DFT results

Task: estimate the DD-r²SCAN result for a vacancy of Si next to interstitial F in 4H-SiC in P63mc (in its lowest form at each charge) (remark: the spin is unsure; not checked against measurements).
Answer: relaxation volume for q = -1, E_F at the VBM 7.1 Å^3, relaxation volume of the defect with charge -1, electron chemical potential at the CBM 6.6 Å^3, change in formation energy per unit tensile biaxial strain in the (001) plane for charge state -1 with the Fermi level at the valence band maximum -181 meV/%, minimum ∂E_form/∂ε over orientations, uniaxial tension along [100] with lateral relaxation, charge state -1, Fermi level at E_v -88 meV/% and upper limit over orientations of the formation energy vs. tensile strain slope, uniaxial stress along [100], charge -1, Fermi energy at the valence band edge -40 meV/%